Q: What does DFT-r2SCAN give for caesium niobate (CsNbO3) [P-1, triclinic] (species: H2O)?
A: The energy liberated on incorporation of H2O is 0.64 eV per molecule and the relative mass taken up as H2O in the first step is 0.0 %.

Q: What does DFT-r2SCAN give for TlRb5O4 [P-1, triclinic] (species: H2O)?
A: The energy liberated on incorporation of H2O is 2.41 eV per molecule and the relative mass taken up as H2O in the first step is 2.6 %.

Task: estimate the DFT-r2SCAN result for ZrScMnF9 [P3m1, trigonal] (species: H2O).
Answer: energy liberated on incorporation of H2O 0.70 eV per molecule and relative mass taken up as H2O in the first step 14.9 %